Computed values

| formula | space group | case | theory | remark | result |
|---|---|---|---|---|---|
| Sn2Si4GeC | Pm, monoclinic | - | r2SCAN | - | volume per atom 20.9 Å³/atom |
| Pb2BiInS5 | Cmc21, orthorhombic | in the Ba2BiInS5 lattice | PBEsol | - | calculated smallest direct gap 1.428 eV |
| La2CdZnAs2O2 | P-4m2, tetragonal | - | sX-LDA | - | calculated smallest direct gap 1.500 eV |
| Rh4NiFe5 | P3m1, trigonal | - | PBEsol | - | calculated Eg 0.00 eV |
| NaAlSiS4 | I-4, tetragonal | - | HSE06 | - | unit-cell edge length a 6.139 angstrom; lattice parameter c 8.799 angstrom; theoretical density 2.066 g/cc; mean nearest-neighbour (NN) spacing 2.234 angstrom |
| Ga2PAs | Cm, monoclinic | biaxially strained by +3% in the (010) plane, cell otherwise fixed | PET-OMat-S (machine-learned potential) | - | E(ε) − E(0) 19.13 meV atom⁻¹; mean in-plane stress σ∥ (positive = tensile) 4.296 GPa |
| TaMo2W3Al2 | C2, monoclinic | biaxially strained by -0.5% in the (001) plane | r2SCAN | - | D(E) averaged from about 0.2 eV below to about 0.2 eV above EF 0.293 states/eV per atom; E(ε) − E(0) 1.490 meV atom⁻¹; mean in-plane stress σ∥ (positive = tensile) -2.809 GPa |
| C10H12O8 | P-1, triclinic | at 6 GPa | r²SCAN+D3(BJ) | without LO-TO splitting | highest phonon wavenumber at q = 0 (without LO–TO splitting) 3267 1/cm |
| Ti2WAl2 | C2/m | at 10 GPa | r2SCAN | - | D(E) averaged from about 0.2 eV below to about 0.2 eV above EF 0.627 states/eV per atom |
| YAlGeO5 | Pbam, orthorhombic | biaxially strained by +1.5% in the (010) plane | PET-OMat-S (machine-learned potential) | - | volume per atom 11.1 Å³/atom |
| Ca3Au2Zn2Sb4 | P-3m1, trigonal | - | LDA | - | D(E) averaged from about 0.4 eV below to about 0.4 eV above EF 0.133 states/eV per atom |
| ScBi2SeS3Cl | Cm | - | HSE06 | - | unit-cell edge length a 12.69 angstrom; unit cell dimension b 3.834 angstrom; lattice parameter c 9.638 angstrom; theoretical density 5.506 g/cc; mean nearest-neighbour (NN) spacing 2.688 angstrom; ∠(a, c) of the conventional cell 120.0 ° |
| Ta3Ti5 | R32, rhombohedral | - | MACE-MPA-0 (machine-learned potential) | - | volume per atom 17.8 Å³/atom |
| Mo3Pt5 | Pmm2, orthorhombic | uniaxial strain ∥ [100]: +1.2% | PET-OMat-S (machine-learned potential) | - | volume per atom 15.6 Å³/atom |
| Pb7S5Se2 | R-3m, rhombohedral | at 4 GPa | r2SCAN | - | volume per atom 25.8 Å³/atom |
| Y5ScSb6 | C2/m | - | HSE06 | - | D(E) averaged from about 0.4 eV below to about 0.4 eV above EF 0.106 states/eV per atom |
| TiV4W | F-43m, cubic | - | HSE06 | without LO-TO splitting | highest phonon wavenumber at q = 0 (without LO–TO splitting) 354 1/cm |
| FeCo2Ir2ZnGa2 | P4mm, tetragonal | - | r2SCAN | - | magnetic moment 0.65 μ_B/atom |
| Zr4GaSi | I422, tetragonal | at 3 GPa | HSE06 | - | calculated Eg 0.00 eV |
| LiBi2NbSe6 | C2/m, monoclinic | - | PBEsol | - | volume per atom 27.3 Å³/atom |
| Ta4CoW5 | P4/mmm, tetragonal | - | r2SCAN | - | theoretical density 17.46 g/cc; mean nearest-neighbour (NN) spacing 2.743 angstrom; unit-cell edge length a 3.208 angstrom; lattice parameter c 15.73 angstrom; avg. NN distance at the Co site (8 neighbors) 2.660 angstrom |
| CrBO4 | I-4, tetragonal | - | PET-OMat-S (machine-learned potential) | - | bulk modulus K 33 GPa |
| HgPb2Sn3Te5Se | Cm, monoclinic | - | WC | - | D(E) averaged from about 0.4 eV below to about 0.4 eV above EF 0.265 states/eV per atom |
| In4PAsSb2 | Ama2, orthorhombic | - | PBEsol | - | volume per atom 30.6 Å³/atom |